Computed values

1. trigonal Ba2LaTe3 [P-3m1, trigonal]: r²SCAN+rVV10 shortest La–Te bond length 3.29 angstrom, shortest Ba–Te bond length 3.45 angstrom
2. V10Fe [C2/m]: DFT-r2SCAN nearest-neighbour spacing d(V–V) 2.49 angstrom, shortest V–Fe bond length 2.51 angstrom
3. rhombohedral SrLa3Ni8 [R3m, rhombohedral]: DFT-r2SCAN nearest-neighbour spacing d(Ni–Ni) 2.56 angstrom, shortest La–Ni bond length 3.00 angstrom, shortest Sr–Ni bond length 3.03 angstrom
4. monoclinic Ca2Pt2Al [C2/c, monoclinic]: DFT-r2SCAN shortest Pt–Al bond length 2.50 angstrom, shortest Ca–Pt bond length 3.06 angstrom
5. tetragonal CaLa5Se8 [I-4, tetragonal]: r²SCAN+rVV10 shortest Ca–Se bond length 2.99 angstrom, shortest La–Se bond length 3.03 angstrom
6. orthorhombic SmNi4Si [Cmmm, orthorhombic]: DFT-r2SCAN shortest Ni–Si bond length 2.35 angstrom, shortest Sm–Ni bond length 2.79 angstrom
7. monoclinic NaHI2O6 [C2/c, monoclinic]: DFT-r2SCAN shortest H–O bond length 1.20 angstrom, shortest I–O bond length 1.80 angstrom, shortest Na–O bond length 2.39 angstrom
8. cubic Zr6PdZn [Pm-3, cubic]: DFT-r2SCAN nearest-neighbour spacing d(Zr–Zr) 2.73 angstrom, shortest Zr–Pd bond length 3.06 angstrom, shortest Zr–Zn bond length 3.07 angstrom
9. cubic Sc2NiCu [Fm-3m, cubic]: DFT-r2SCAN shortest Sc–Cu bond length 2.76 angstrom, shortest Sc–Ni bond length 2.76 angstrom
10. cubic SrCu5 [F-43m, cubic]: DFT-r2SCAN nearest-neighbour spacing d(Cu–Cu) 2.49 angstrom, shortest Sr–Cu bond length 2.97 angstrom
11. CaYSe2 [R-3m]: r²SCAN+rVV10 shortest Y–Se bond length 2.89 angstrom, shortest Ca–Se bond length 2.91 angstrom
12. RbK5Te3 [C2/c]: r²SCAN+rVV10 shortest K–Te bond length 3.49 angstrom, shortest Rb–Te bond length 3.57 angstrom